Computed values

formula, space group, theory, energy relative to the composition-weighted average of InGaS2 and AgGaS2 in their I4/mcm forms [meV/atom]
InAgGa2S4, I4/m, PET-OMat-S (machine-learned potential), 9.958